Computed values

| Compound | Symmetry | Theory | Remark | E_f [eV per atom] | expt. |
|---|---|---|---|---|---|
| SSe3SnV | No. 156 | MACE-MPA-0 (machine-learned potential) | doubtful: it includes the strain energy of another functional's geometry | -0.45 | - |
| ordered Sn0.5Si0.5O2 | No. 9 | LDA | doubtful: it includes the strain energy of another functional's geometry | -2.27 | - |
| ReTe2 | No. 194 | rev-vdW-DF2 | doubtful | 0.21 | - |
| O6Pb3Te | No. 63 | r2SCAN | doubtful: it includes the strain energy of another functional's geometry | -1.18 | - |
| Cd2HgSTe2 | No. 156 | PBE | - | -0.37 | - |
| B35 FeGe | - | PBE | - | -0.13 | - |
| B7InN8 | No. 25 | LDA | - | -0.74 | - |
| Hf3N5V2 | No. 71 | PBEsol | - | -1.61 | - |
| ordered In0.75Ga0.25Te0.5Se0.5 | No. 156 | PBE+D3(BJ) | - | -0.34 | - |
| In2Te3 | No. 12 | PET-OMat-S (machine-learned potential) | doubtful: it includes the strain energy of another functional's geometry | -0.21 | In2Te3 (F-43m): formation enthalpy = -47.4 kcal/mol (298 K, combustion calorimetry) |
| ordered Hf0.25Zr0.25Ti0.5N | No. 67 | LAK | doubtful: it includes the strain energy of another functional's geometry | -1.78 | - |
| ordered Al2Sn0.5Si0.5O5 | No. 38 | r2SCAN | - | -2.87 | - |
| O6Ti3V | No. 6 | PBEsol | - | -2.80 | - |
| AlAu3LaSi | No. 10 | PBEsol | doubtful: it includes the strain energy of another functional's geometry | -0.58 | - |
| MoReTe4 | No. 187 | LDA | - | -0.06 | - |
| BGa3P3Sb | No. 156 | PBEsol | - | -0.01 | - |
| BeMnSSe | No. 25 | PBEsol | not the ground state | -0.55 | - |
| F9Na5V | No. 26 | PBE+U | - | -3.02 | - |
| In2GaAlP4 | R3m | r2SCAN | - | -0.47 | - |
| Cd3SeTe2 | No. 164 | PBEsol | - | -0.32 | - |
| K2SrCdSb2 | Pmc21 | PBE | doubtful: it includes the strain energy of another functional's geometry | -0.62 | - |
| CGe2Si2Sn | No. 8 | r2SCAN | - | 0.29 | - |
| Ca2Zn5O7 | R3m | vdW-DF-cx | - | -2.03 | - |
| Sc3HfIr8 | R3m | PET-OMat-S (machine-learned potential) | - | -0.73 | - |
| Li4MnF7 | F-43m | PBEsol | - | -2.68 | - |
| Ca2O7Ta2 | No. 227 | LDA | doubtful: it includes the strain energy of another functional's geometry | -3.43 | - |
| ordered Sc0.5Ga0.5N | No. 12 | vdW-DF | doubtful: it includes the strain energy of another functional's geometry | -1.09 | - |
| H2NiZr | No. 65 | PBE | doubtful: it includes the strain energy of another functional's geometry | -0.33 | - |
| Co3Pd | No. 187 | PBEsol | - | 0.09 | - |
| Ge2N4Si | No. 11 | PET-OMAD-S (machine-learned potential) | - | -0.54 | - |
| AuInSn | No. 216 | PBEsol | - | -0.21 | - |
| InAlO3 | R3c | rSCAN | doubtful: it includes the strain energy of another functional's geometry | -2.58 | - |